Calculated properties

Q: What does GGA-PBEsol give for tetragonal SnMoO4 in I41md?
A: The formation energy is -1.79 eV/atom.

Task: estimate the AM05 result for orthorhombic V2Pt3 in Immm (-1.5% biaxial strain parallel to (100)).
Answer: density of states within about 0.2 eV of the Fermi level 0.839 states/eV per atom

Task: estimate the MACE-MPA-0 (machine-learned potential) result for orthorhombic Ag7In in Fmmm (remark: without LO-TO splitting).
Answer: highest zone-center phonon 139 cm-1

Task: estimate the MACE-MPA-0 (machine-learned potential) result for hexagonal NiCo6Pt in P-6m2.
Answer: shear modulus (Hill average) 101.1 GPa, Young's modulus (Hill average) 263.1 GPa, elastic constant C11 377.0 GPa, elastic constant C12 161.4 GPa, elastic constant C13 128.3 GPa and elastic constant C33 401.2 GPa